Simulation summary

neutral complex [Cu(C2F3O2)(H2O)3] in water, distorted tetrahedral, singlet, ligand bound by 1 carboxyl O; ligand, in any protonation state: trifluoroacetate; ωB97M-V/SMD//B3LYP-D4 with no outer waters; IAO-derived charge on the copper atom: 0.74 e; intrinsic atomic orbital charge on the trifluoroacetate ligand: -0.82 e; mean IAO partial charge on the H₂O ligands: 0.03 e; IAO charge on the most positive H: 0.432 e
aqueous [Cu(SO4)(H2O)5], octahedral, doublet, ligand bound by 1 sulfuryl O; ligand, in any protonation state: sulfate; ωB97M-V/SMD//B3LYP-D4 with no outer waters; IAO-derived charge on the copper atom: 1.45 e; total IAO charge on coordinated SO4: -1.66 e; mean IAO partial charge on the H₂O ligands: 0.04 e; IAO charge on the most positive H: 0.439 e; integrated spin density on Cu: 0.79
neutral complex [Cu(C2H4NO2)2(H2O)] in water, square pyramidal, doublet, ligand bound by 2 amine N and 2 carboxyl O; ligand, in any protonation state: glycinate; ωB97M-V/SMD//B3LYP-D4 with no outer waters; IAO-derived charge on the copper atom: 1.36 e; mean intrinsic atomic orbital charge per glycinate ligand: -0.70 e; total IAO partial charge of the H₂O ligand: 0.03 e; IAO charge on the most positive H: 0.421 e; integrated spin density on Cu: 0.70
aqueous [Cu(S2O3)(H2O)3], square pyramidal, doublet, ligand bound by 1 S and 1 sulfuryl O; ligand, in any protonation state: thiosulfate; ωB97M-V/SMD//B3LYP-D4 with no outer waters; IAO-derived charge on the copper atom: 1.29 e; total IAO charge on coordinated S2O3: -1.51 e; mean IAO partial charge on the H₂O ligands: 0.07 e; IAO charge on the most positive H: 0.442 e; integrated spin density on Cu: 0.65
aqueous [Cu(NH3)3(OH)]⁺, square planar, doublet; ωB97M-V/SMD//B3LYP-D4 with no outer waters; IAO-derived charge on the copper atom: 1.34 e; mean charge on an ammine (NH3) ligand from intrinsic atomic orbital analysis: 0.15 e; IAO charge on the hydroxide ligand: -0.79 e; IAO charge on the most positive H: 0.366 e; integrated spin density on Cu: 0.66
neutral complex [Cu(C3H3O4)(H2O)2] in water, distorted T-shaped, singlet, ligand bound by 1 carboxyl O, protonated at carboxyl O; ligand, in any protonation state: malonate; ωB97M-V/SMD//B3LYP-D4 with no outer waters; IAO-derived charge on the copper atom: 0.73 e; intrinsic atomic orbital charge on the malonate ligand: -0.79 e; mean IAO partial charge on the H₂O ligands: 0.03 e; IAO charge on the most positive H: 0.442 e
neutral complex [Cu(C3H5NO2S)(H2O)3] in water, square pyramidal, doublet, ligand bound by 1 amine N and 1 thiol S; ligand, in any protonation state: L-cysteinate; ωB97M-V/SMD//B3LYP-D4 with no outer waters; IAO-derived charge on the copper atom: 1.22 e; intrinsic atomic orbital charge on the L-cysteinate ligand: -1.33 e; mean IAO partial charge on the H₂O ligands: 0.04 e; IAO charge on the most positive H: 0.435 e; integrated spin density on Cu: 0.60
[Cu(NH3)4]⁺ dissolved in water, singlet, tetrahedral structure; ωB97M-V/SMD//B3LYP-D4 with no outer waters; IAO-derived charge on the copper atom: 0.69 e; mean charge on an ammine (NH3) ligand from intrinsic atomic orbital analysis: 0.08 e; IAO charge on the most positive H: 0.320 e
aqueous [Cu(C2H5O7P2)(OH)(H2O)2]²⁻ ion, square pyramidal, doublet, ligand bound by 2 phosphoryl O, protonated at alcohol O and phosphoryl O; ligand, in any protonation state: 1-hydroxyethane-1,1-diphosphonate; ωB97M-V/SMD//B3LYP-D4 with no outer waters; IAO-derived charge on the copper atom: 1.40 e; intrinsic atomic orbital charge on the 1-hydroxyethane-1,1-diphosphonate ligand: -2.63 e; mean IAO partial charge on the H₂O ligands: 0.01 e; IAO charge on the hydroxide ligand: -0.79 e; IAO charge on the most positive H: 0.430 e; integrated spin density on Cu: 0.74
neutral complex [Cu(NO3)(OH)(H2O)3] in water, square pyramidal, doublet, ligand bound by 1 O; ligand, in any protonation state: nitrate; ωB97M-V/SMD//B3LYP-D4 with no outer waters; IAO-derived charge on the copper atom: 1.41 e; total IAO charge on coordinated NO3: -0.86 e; IAO charge on the hydroxide ligand: -0.76 e; mean IAO partial charge on the H₂O ligands: 0.07 e; IAO charge on the most positive H: 0.435 e; integrated spin density on Cu: 0.75
[Cu(C2H4NO2)(H2O)4]⁺ dissolved in water, octahedral, doublet, ligand bound by 1 amine N and 1 carboxyl O; ligand, in any protonation state: glycinate; ωB97M-V/SMD//B3LYP-D4 with no outer waters; IAO-derived charge on the copper atom: 1.40 e; intrinsic atomic orbital charge on the glycinate ligand: -0.66 e; mean IAO partial charge on the H₂O ligands: 0.06 e; IAO charge on the most positive H: 0.438 e; integrated spin density on Cu: 0.74
aqueous-phase [Cu(C6H5N3)(H2O)5]2+, octahedral, doublet, ligand bound by 1 ring N, protonated at ring N; ligand, in any protonation state: benzotriazole; ωB97M-V/SMD//B3LYP-D4 with no outer waters (remark: a structure keeps a stray imaginary mode); IAO-derived charge on the copper atom: 1.45 e; intrinsic atomic orbital charge on the benzotriazole ligand: 0.18 e; mean IAO partial charge on the H₂O ligands: 0.07 e; IAO charge on the most positive H: 0.442 e; integrated spin density on Cu: 0.79
[Cu(NH2OH)(OH)(H2O)3]⁺ dissolved in water, square pyramidal, doublet, ligand bound by 1 amine N, protonated at O on N; ligand, in any protonation state: hydroxylamine; ωB97M-V/SMD//B3LYP-D4 with no outer waters; IAO-derived charge on the copper atom: 1.39 e; total IAO charge on coordinated NH2OH: 0.04 e; mean IAO partial charge on the H₂O ligands: 0.08 e; IAO charge on the hydroxide ligand: -0.66 e; IAO charge on the most positive H: 0.441 e; integrated spin density on Cu: 0.71
[Cu(H2PO4)(H2O)5]⁺ dissolved in water, octahedral, doublet, ligand bound by 1 phosphoryl O, protonated at phosphoryl O ×2; ligand, in any protonation state: phosphate; ωB97M-V/SMD//B3LYP-D4 with no outer waters; IAO-derived charge on the copper atom: 1.46 e; total IAO charge on coordinated H2PO4: -0.74 e; mean IAO partial charge on the H₂O ligands: 0.06 e; IAO charge on the most positive H: 0.440 e; integrated spin density on Cu: 0.80